Bi2MgTe4 (R-3m); AMSET without the carriers' screening of phonons (r2SCAN's bands fitted to HSE06's, with spin-orbit coupling); ratio of POP to total scattering rate for holes in the pristine crystal at T = 600 K 92 %; p-type power factor anisotropy at 600 K (AMSET, best-axis peak over worst-axis value at the same doping) 3.9; maximum p-type power factor along the best axis at 600 K from AMSET 14.2 μW/(cm K²); AMSET-predicted p-type electrical conductivity at a carrier density of 10¹⁹ cm⁻³ and T = 600 K 40 S/cm; hole mobility at p = 10¹⁹ cm⁻³ and 600 K (AMSET) 21 cm²/(V s)
chalcopyrite-type CuPN₂; AMSET without the carriers' screening of phonons (r2SCAN's bands fitted to HSE06's, with spin-orbit coupling); ratio of POP to total scattering rate for holes in the pristine crystal at T = 600 K 94 %; p-type power factor anisotropy at 600 K (AMSET, best-axis peak over worst-axis value at the same doping) 1.6; maximum p-type power factor along the best axis at 600 K from AMSET 14.5 μW/(cm K²); AMSET-predicted p-type electrical conductivity at a carrier density of 10¹⁹ cm⁻³ and T = 600 K 3 S/cm; hole mobility at p = 10¹⁹ cm⁻³ and 600 K (AMSET) 2 cm²/(V s)
K2WSe4 (Pnma); AMSET without the carriers' screening of phonons (r2SCAN's bands fitted to HSE06's, with spin-orbit coupling); ratio of POP to total scattering rate for holes in the pristine crystal at T = 600 K 98 %; p-type power factor anisotropy at 600 K (AMSET, best-axis peak over worst-axis value at the same doping) 22.3; maximum p-type power factor along the best axis at 600 K from AMSET 5.8 μW/(cm K²); AMSET-predicted p-type electrical conductivity at a carrier density of 10¹⁹ cm⁻³ and T = 600 K 4 S/cm; hole mobility at p = 10¹⁹ cm⁻³ and 600 K (AMSET) 2 cm²/(V s)
AgCuMgSiTe₄ (I4̄); AMSET without the carriers' screening of phonons (r2SCAN's bands fitted to HSE06's, with spin-orbit coupling); ratio of POP to total scattering rate for holes in the pristine crystal at T = 600 K 94 %; p-type power factor anisotropy at 600 K (AMSET, best-axis peak over worst-axis value at the same doping) 1.1; maximum p-type power factor along the best axis at 600 K from AMSET 21.5 μW/(cm K²); AMSET-predicted p-type electrical conductivity at a carrier density of 10¹⁹ cm⁻³ and T = 600 K 75 S/cm; hole mobility at p = 10¹⁹ cm⁻³ and 600 K (AMSET) 47 cm²/(V s)
CsKTe (P4/nmm); AMSET without the carriers' screening of phonons (r2SCAN's bands fitted to HSE06's, with spin-orbit coupling); ratio of POP to total scattering rate for holes in the pristine crystal at T = 600 K 98 %; p-type power factor anisotropy at 600 K (AMSET, best-axis peak over worst-axis value at the same doping) 11.3; maximum p-type power factor along the best axis at 600 K from AMSET 1.3 μW/(cm K²); AMSET-predicted p-type electrical conductivity at a carrier density of 10¹⁹ cm⁻³ and T = 600 K 2 S/cm; hole mobility at p = 10¹⁹ cm⁻³ and 600 K (AMSET) 1 cm²/(V s)
Cu₂MgSiSe₂S₂ (C2); AMSET without the carriers' screening of phonons (r2SCAN's bands fitted to HSE06's, with spin-orbit coupling); ratio of POP to total scattering rate for holes in the pristine crystal at T = 600 K 96 %; p-type power factor anisotropy at 600 K (AMSET, best-axis peak over worst-axis value at the same doping) 2.2; maximum p-type power factor along the best axis at 600 K from AMSET 23.4 μW/(cm K²); AMSET-predicted p-type electrical conductivity at a carrier density of 10¹⁹ cm⁻³ and T = 600 K 11 S/cm; hole mobility at p = 10¹⁹ cm⁻³ and 600 K (AMSET) 7 cm²/(V s)
Li2SnS3 (Cc); AMSET without the carriers' screening of phonons (r2SCAN's bands fitted to HSE06's, with spin-orbit coupling); ratio of POP to total scattering rate for holes in the pristine crystal at T = 600 K 92 %; p-type power factor anisotropy at 600 K (AMSET, best-axis peak over worst-axis value at the same doping) 4.2; maximum p-type power factor along the best axis at 600 K from AMSET 4.1 μW/(cm K²); AMSET-predicted p-type electrical conductivity at a carrier density of 10¹⁹ cm⁻³ and T = 600 K 4 S/cm; hole mobility at p = 10¹⁹ cm⁻³ and 600 K (AMSET) 2 cm²/(V s)
HgZnSeS (R3m); AMSET without the carriers' screening of phonons (r2SCAN's bands fitted to HSE06's, with spin-orbit coupling); ratio of POP to total scattering rate for holes in the pristine crystal at T = 600 K 94 %; p-type power factor anisotropy at 600 K (AMSET, best-axis peak over worst-axis value at the same doping) 1.1; maximum p-type power factor along the best axis at 600 K from AMSET 14.3 μW/(cm K²); AMSET-predicted p-type electrical conductivity at a carrier density of 10¹⁹ cm⁻³ and T = 600 K 16 S/cm; hole mobility at p = 10¹⁹ cm⁻³ and 600 K (AMSET) 10 cm²/(V s)
Cu₂Al₂TeSe₃ (C2); AMSET without the carriers' screening of phonons (r2SCAN's bands fitted to HSE06's, with spin-orbit coupling); ratio of POP to total scattering rate for holes in the pristine crystal at T = 600 K 97 %; p-type power factor anisotropy at 600 K (AMSET, best-axis peak over worst-axis value at the same doping) 1.2; maximum p-type power factor along the best axis at 600 K from AMSET 17.3 μW/(cm K²); AMSET-predicted p-type electrical conductivity at a carrier density of 10¹⁹ cm⁻³ and T = 600 K 23 S/cm; hole mobility at p = 10¹⁹ cm⁻³ and 600 K (AMSET) 14 cm²/(V s)
KAlTe₂ (I4/mcm); AMSET without the carriers' screening of phonons (r2SCAN's bands fitted to HSE06's, with spin-orbit coupling); ratio of POP to total scattering rate for holes in the pristine crystal at T = 600 K 96 %; p-type power factor anisotropy at 600 K (AMSET, best-axis peak over worst-axis value at the same doping) 1.3; maximum p-type power factor along the best axis at 600 K from AMSET 11.6 μW/(cm K²); AMSET-predicted p-type electrical conductivity at a carrier density of 10¹⁹ cm⁻³ and T = 600 K 10 S/cm; hole mobility at p = 10¹⁹ cm⁻³ and 600 K (AMSET) 6 cm²/(V s)
Ba₃TaP₃O (Pnma); AMSET without the carriers' screening of phonons (r2SCAN's bands fitted to HSE06's, with spin-orbit coupling); ratio of POP to total scattering rate for holes in the pristine crystal at T = 600 K 97 %; p-type power factor anisotropy at 600 K (AMSET, best-axis peak over worst-axis value at the same doping) 2.7; maximum p-type power factor along the best axis at 600 K from AMSET 2.8 μW/(cm K²); AMSET-predicted p-type electrical conductivity at a carrier density of 10¹⁹ cm⁻³ and T = 600 K 6 S/cm; hole mobility at p = 10¹⁹ cm⁻³ and 600 K (AMSET) 4 cm²/(V s)
zincblende zinc telluride; AMSET without the carriers' screening of phonons (r2SCAN's bands fitted to HSE06's, with spin-orbit coupling); ratio of POP to total scattering rate for holes in the pristine crystal at T = 600 K 94 %; p-type power factor anisotropy at 600 K (AMSET, best-axis peak over worst-axis value at the same doping) 1.0; maximum p-type power factor along the best axis at 600 K from AMSET 14.7 μW/(cm K²); AMSET-predicted p-type electrical conductivity at a carrier density of 10¹⁹ cm⁻³ and T = 600 K 54 S/cm; hole mobility at p = 10¹⁹ cm⁻³ and 600 K (AMSET) 34 cm²/(V s)
Au4SnO4 (P42/n); AMSET without the carriers' screening of phonons (r2SCAN's bands fitted to HSE06's, with spin-orbit coupling); ratio of POP to total scattering rate for holes in the pristine crystal at T = 600 K 81 %; p-type power factor anisotropy at 600 K (AMSET, best-axis peak over worst-axis value at the same doping) 1.9; maximum p-type power factor along the best axis at 600 K from AMSET 8.9 μW/(cm K²); AMSET-predicted p-type electrical conductivity at a carrier density of 10¹⁹ cm⁻³ and T = 600 K 5 S/cm; hole mobility at p = 10¹⁹ cm⁻³ and 600 K (AMSET) 3 cm²/(V s)
Si2TeS2 (Cc); AMSET without the carriers' screening of phonons (r2SCAN's bands fitted to HSE06's, with spin-orbit coupling); ratio of POP to total scattering rate for holes in the pristine crystal at T = 600 K 75 %; p-type power factor anisotropy at 600 K (AMSET, best-axis peak over worst-axis value at the same doping) 8.6; maximum p-type power factor along the best axis at 600 K from AMSET 11.3 μW/(cm K²); AMSET-predicted p-type electrical conductivity at a carrier density of 10¹⁹ cm⁻³ and T = 600 K 6 S/cm; hole mobility at p = 10¹⁹ cm⁻³ and 600 K (AMSET) 4 cm²/(V s)
Ba₂InO₃I (P4/nmm); AMSET without the carriers' screening of phonons (r2SCAN's bands fitted to HSE06's, with spin-orbit coupling); ratio of POP to total scattering rate for holes in the pristine crystal at T = 600 K 98 %; p-type power factor anisotropy at 600 K (AMSET, best-axis peak over worst-axis value at the same doping) 147.8; maximum p-type power factor along the best axis at 600 K from AMSET 1.0 μW/(cm K²); AMSET-predicted p-type electrical conductivity at a carrier density of 10¹⁹ cm⁻³ and T = 600 K 3 S/cm; hole mobility at p = 10¹⁹ cm⁻³ and 600 K (AMSET) 2 cm²/(V s)
chalcopyrite zinc silicon arsenide; AMSET without the carriers' screening of phonons (r2SCAN's bands fitted to HSE06's, with spin-orbit coupling); ratio of POP to total scattering rate for holes in the pristine crystal at T = 600 K 88 %; p-type power factor anisotropy at 600 K (AMSET, best-axis peak over worst-axis value at the same doping) 1.1; maximum p-type power factor along the best axis at 600 K from AMSET 42.1 μW/(cm K²); AMSET-predicted p-type electrical conductivity at a carrier density of 10¹⁹ cm⁻³ and T = 600 K 123 S/cm; hole mobility at p = 10¹⁹ cm⁻³ and 600 K (AMSET) 76 cm²/(V s)
K2Te3 (Pnma); AMSET without the carriers' screening of phonons (r2SCAN's bands fitted to HSE06's, with spin-orbit coupling); ratio of POP to total scattering rate for holes in the pristine crystal at T = 600 K 94 %; p-type power factor anisotropy at 600 K (AMSET, best-axis peak over worst-axis value at the same doping) 6.7; maximum p-type power factor along the best axis at 600 K from AMSET 7.4 μW/(cm K²); AMSET-predicted p-type electrical conductivity at a carrier density of 10¹⁹ cm⁻³ and T = 600 K 4 S/cm; hole mobility at p = 10¹⁹ cm⁻³ and 600 K (AMSET) 2 cm²/(V s)
wurtzite-stannite Cu₂MgSiSe₄; AMSET without the carriers' screening of phonons (r2SCAN's bands fitted to HSE06's, with spin-orbit coupling); ratio of POP to total scattering rate for holes in the pristine crystal at T = 600 K 97 %; p-type power factor anisotropy at 600 K (AMSET, best-axis peak over worst-axis value at the same doping) 4.3; maximum p-type power factor along the best axis at 600 K from AMSET 16.1 μW/(cm K²); AMSET-predicted p-type electrical conductivity at a carrier density of 10¹⁹ cm⁻³ and T = 600 K 17 S/cm; hole mobility at p = 10¹⁹ cm⁻³ and 600 K (AMSET) 11 cm²/(V s)
tetragonal thallium indium diselenide (I4/mcm); AMSET without the carriers' screening of phonons (r2SCAN's bands fitted to HSE06's, with spin-orbit coupling); ratio of POP to total scattering rate for holes in the pristine crystal at T = 600 K 96 %; p-type power factor anisotropy at 600 K (AMSET, best-axis peak over worst-axis value at the same doping) 2.7; maximum p-type power factor along the best axis at 600 K from AMSET 3.7 μW/(cm K²); AMSET-predicted p-type electrical conductivity at a carrier density of 10¹⁹ cm⁻³ and T = 600 K 17 S/cm; hole mobility at p = 10¹⁹ cm⁻³ and 600 K (AMSET) 10 cm²/(V s)
Ga₂AlTe₃ (C2/m); AMSET without the carriers' screening of phonons (r2SCAN's bands fitted to HSE06's, with spin-orbit coupling); ratio of POP to total scattering rate for holes in the pristine crystal at T = 600 K 88 %; p-type power factor anisotropy at 600 K (AMSET, best-axis peak over worst-axis value at the same doping) 3.9; maximum p-type power factor along the best axis at 600 K from AMSET 18.6 μW/(cm K²); AMSET-predicted p-type electrical conductivity at a carrier density of 10¹⁹ cm⁻³ and T = 600 K 21 S/cm; hole mobility at p = 10¹⁹ cm⁻³ and 600 K (AMSET) 13 cm²/(V s)
Ge₂SeS (P2₁/m); AMSET without the carriers' screening of phonons (r2SCAN's bands fitted to HSE06's, with spin-orbit coupling); ratio of POP to total scattering rate for holes in the pristine crystal at T = 600 K 88 %; p-type power factor anisotropy at 600 K (AMSET, best-axis peak over worst-axis value at the same doping) 2.8; maximum p-type power factor along the best axis at 600 K from AMSET 31.2 μW/(cm K²); AMSET-predicted p-type electrical conductivity at a carrier density of 10¹⁹ cm⁻³ and T = 600 K 22 S/cm; hole mobility at p = 10¹⁹ cm⁻³ and 600 K (AMSET) 14 cm²/(V s)
K₂PtO₂ (Immm); AMSET without the carriers' screening of phonons (r2SCAN's bands fitted to HSE06's, with spin-orbit coupling); ratio of POP to total scattering rate for holes in the pristine crystal at T = 600 K 97 %; p-type power factor anisotropy at 600 K (AMSET, best-axis peak over worst-axis value at the same doping) 115.3; maximum p-type power factor along the best axis at 600 K from AMSET 8.8 μW/(cm K²); AMSET-predicted p-type electrical conductivity at a carrier density of 10¹⁹ cm⁻³ and T = 600 K 1 S/cm; hole mobility at p = 10¹⁹ cm⁻³ and 600 K (AMSET) 1 cm²/(V s)
InGeSe (R-3m), temperature: 600, bands: hse06, carriers: holes, doping: 19; AMSET without the carriers' screening of phonons (r2SCAN's bands fitted to HSE06's, with spin-orbit coupling); ratio of POP to total scattering rate for holes in the pristine crystal at T = 600 K 82 %; polar optical phonon scattering rate of holes in the pure crystal at 600 K 64.1 per ps; AMSET-predicted p-type electrical conductivity at a carrier density of 10¹⁹ cm⁻³ and T = 600 K 77 S/cm; p-type Seebeck coefficient S (10¹⁹ cm⁻³, 600 K, AMSET) 312 uV/K
chalcopyrite lithium gallium telluride; AMSET without the carriers' screening of phonons (r2SCAN's bands fitted to HSE06's, with spin-orbit coupling); ratio of POP to total scattering rate for holes in the pristine crystal at T = 600 K 96 %; p-type power factor anisotropy at 600 K (AMSET, best-axis peak over worst-axis value at the same doping) 1.1; maximum p-type power factor along the best axis at 600 K from AMSET 11.5 μW/(cm K²); AMSET-predicted p-type electrical conductivity at a carrier density of 10¹⁹ cm⁻³ and T = 600 K 28 S/cm; hole mobility at p = 10¹⁹ cm⁻³ and 600 K (AMSET) 17 cm²/(V s)
Bi₃InS₆ (R3m); AMSET without the carriers' screening of phonons (r2SCAN's bands fitted to HSE06's, with spin-orbit coupling); ratio of POP to total scattering rate for holes in the pristine crystal at T = 600 K 92 %; p-type power factor anisotropy at 600 K (AMSET, best-axis peak over worst-axis value at the same doping) 4.1; maximum p-type power factor along the best axis at 600 K from AMSET 2.9 μW/(cm K²); AMSET-predicted p-type electrical conductivity at a carrier density of 10¹⁹ cm⁻³ and T = 600 K 11 S/cm; hole mobility at p = 10¹⁹ cm⁻³ and 600 K (AMSET) 7 cm²/(V s)
Ba3In4O9 (R32); AMSET without the carriers' screening of phonons (r2SCAN's bands fitted to HSE06's, with spin-orbit coupling); ratio of POP to total scattering rate for holes in the pristine crystal at T = 600 K 97 %; p-type power factor anisotropy at 600 K (AMSET, best-axis peak over worst-axis value at the same doping) 4.8; maximum p-type power factor along the best axis at 600 K from AMSET 4.4 μW/(cm K²); AMSET-predicted p-type electrical conductivity at a carrier density of 10¹⁹ cm⁻³ and T = 600 K 1 S/cm; hole mobility at p = 10¹⁹ cm⁻³ and 600 K (AMSET) 1 cm²/(V s)
RbSbBrF₃ (P1̄); AMSET without the carriers' screening of phonons (r2SCAN's bands fitted to HSE06's, with spin-orbit coupling); ratio of POP to total scattering rate for holes in the pristine crystal at T = 600 K 95 %; p-type power factor anisotropy at 600 K (AMSET, best-axis peak over worst-axis value at the same doping) 41.5; maximum p-type power factor along the best axis at 600 K from AMSET 1.2 μW/(cm K²); AMSET-predicted p-type electrical conductivity at a carrier density of 10¹⁹ cm⁻³ and T = 600 K 0.00 S/cm; hole mobility at p = 10¹⁹ cm⁻³ and 600 K (AMSET) 0.0 cm²/(V s)
HgCdS₂ (Pna2₁); AMSET without the carriers' screening of phonons (r2SCAN's bands fitted to HSE06's, with spin-orbit coupling); ratio of POP to total scattering rate for holes in the pristine crystal at T = 600 K 94 %; p-type power factor anisotropy at 600 K (AMSET, best-axis peak over worst-axis value at the same doping) 1.3; maximum p-type power factor along the best axis at 600 K from AMSET 11.1 μW/(cm K²); AMSET-predicted p-type electrical conductivity at a carrier density of 10¹⁹ cm⁻³ and T = 600 K 8 S/cm; hole mobility at p = 10¹⁹ cm⁻³ and 600 K (AMSET) 5 cm²/(V s)
BiScS3 (R3c); AMSET without the carriers' screening of phonons (r2SCAN's bands fitted to HSE06's, with spin-orbit coupling); ratio of POP to total scattering rate for holes in the pristine crystal at T = 600 K 98 %; p-type power factor anisotropy at 600 K (AMSET, best-axis peak over worst-axis value at the same doping) 1.7; maximum p-type power factor along the best axis at 600 K from AMSET 9.8 μW/(cm K²); AMSET-predicted p-type electrical conductivity at a carrier density of 10¹⁹ cm⁻³ and T = 600 K 8 S/cm; hole mobility at p = 10¹⁹ cm⁻³ and 600 K (AMSET) 5 cm²/(V s)
AgGaTeSe (I2₁2₁2₁); AMSET without the carriers' screening of phonons (r2SCAN's bands fitted to HSE06's, with spin-orbit coupling); ratio of POP to total scattering rate for holes in the pristine crystal at T = 600 K 92 %; p-type power factor anisotropy at 600 K (AMSET, best-axis peak over worst-axis value at the same doping) 1.3; maximum p-type power factor along the best axis at 600 K from AMSET 13.3 μW/(cm K²); AMSET-predicted p-type electrical conductivity at a carrier density of 10¹⁹ cm⁻³ and T = 600 K 36 S/cm; hole mobility at p = 10¹⁹ cm⁻³ and 600 K (AMSET) 23 cm²/(V s)
Y₂SeS₂ (Immm); AMSET without the carriers' screening of phonons (r2SCAN's bands fitted to HSE06's, with spin-orbit coupling); ratio of POP to total scattering rate for holes in the pristine crystal at T = 600 K 98 %; p-type power factor anisotropy at 600 K (AMSET, best-axis peak over worst-axis value at the same doping) 3.2; maximum p-type power factor along the best axis at 600 K from AMSET 8.1 μW/(cm K²); AMSET-predicted p-type electrical conductivity at a carrier density of 10¹⁹ cm⁻³ and T = 600 K 9 S/cm; hole mobility at p = 10¹⁹ cm⁻³ and 600 K (AMSET) 6 cm²/(V s)
antimony phosphate (SbPO₄) (P2₁/m); AMSET without the carriers' screening of phonons (r2SCAN's bands fitted to HSE06's, with spin-orbit coupling); ratio of POP to total scattering rate for holes in the pristine crystal at T = 600 K 98 %; p-type power factor anisotropy at 600 K (AMSET, best-axis peak over worst-axis value at the same doping) 14.5; maximum p-type power factor along the best axis at 600 K from AMSET 5.8 μW/(cm K²); AMSET-predicted p-type electrical conductivity at a carrier density of 10¹⁹ cm⁻³ and T = 600 K 4 S/cm; hole mobility at p = 10¹⁹ cm⁻³ and 600 K (AMSET) 3 cm²/(V s)